First-principles data

| formula | space group | system | functional | remark | result |
|---|---|---|---|---|---|
| In2 P1 Sb1 | R3m, no. 160 | Cd atom occupying an In lattice site (next to 1 P and 3 Sb), sublattice concentration 1/14 | RPBE | doubtful: it includes the strain energy of another functional's geometry | energy of substitution 0.56 eV |
| BiSb3Se3Te3 | - | sheet | DFT-PBEsol | - | cell length a 4.147 Å; b lattice parameter 7.183 Å; z_max − z_min of the atomic positions 7.350 Å |
| Cs2AgInCl6 double perovskite | - | Se atom occupying a Cl lattice site, x_Se = 16.7% | DFT-PBEsol | - | calculated largest energy gap near the Fermi level 0.315 eV; calculated HOMO-LUMO energy gap ΔEHL 0.000 eV |
| Ba4 O8 Pb1 Sn1 | Cmmm, no. 65 | - | DFT-PBEsol | doubtful: it includes the strain energy of another functional's geometry | mixing energy relative to Ba2PbO4 and Ba2SnO4 in the I4/mmm structure 0.640 meV/atom |
| In3 N4 Zr1 | Pm-3m, no. 221 | - | DFT-PBE | - | bulk modulus K 163 GPa |
| Cu4 O1 S1 | P-43m, no. 215 | - | DFT-PBEsol | - | average volume per atom 15.6 Å^3/atom |
| Cd1 Te2 Zn1 | - | slab model of the (110) surface, with a thickness of about 9 Å | DFT-PBEsol | - | calculated min. direct gap 1.609 eV |
| Hf1 Ti2 W8 Zr1 | P3m1, no. 156 | neutral Ti monovacancy (next to 1 Hf, 3 Ti and 12 W), 36-site supercell, all Δμ = 0 relative to the elemental phases | SevenNet-0 (machine-learned potential) | - | defect formation enthalpy ΔHf 4.54 eV |
| Al1 In3 N4 (11-20) surface | P3m1, no. 156 | 3.4 Å thick film | DFT-PBEsol | - | surface formation energy 1.21 J m⁻² |
| ε-InSe | - | - | PBE+D3 | - | average volume per atom 29.8 Å^3/atom |
| H4 Mg3 O5 | P-3m1, no. 164 | Li atom occupying a Mg lattice site (site 1 of 2), sublattice concentration 1/12 | r²SCAN+D3(BJ) | - | cell length a 3.056 Å; cell length c 11.80 Å; relative variation of the volume per atom -0.604 % |
| Cd3 O4 Zn1 (010) surface | C2/m, no. 12 | 4.9 Å thick film | PBE+D3(BJ) | - | VBM depth below vacuum 4.93 eV |
| Cd1 Sn1 Te3 (11-20) surface | R3m, no. 160 | 4.4 Å thick film | DFT (LDA) | - | VBM depth below vacuum 5.25 eV |
| In2 S1 Se1 | P3m1, no. 156 | 2D slab, 2L | PBE+D3(BJ) | - | VBM depth below vacuum 5.75 eV |
| La1 O3 Y1 (11-20) surface | P3m1, no. 156 | 3.8 Å thick film | BLYP | doubtful: it includes the strain energy of another functional's geometry | surface formation energy 0.80 J m⁻² |
| Mn2CoNi | P4/mmm | - | PET-OMat-S (machine-learned potential) | - | GH 73.67 GPa; Young's modulus (Voigt–Reuss–Hill average) 192.8 GPa; elastic stiffness constant C11 225.9 GPa; elastic stiffness constant C12 147.5 GPa; elastic stiffness constant C13 132.6 GPa; elastic stiffness constant C33 235.3 GPa |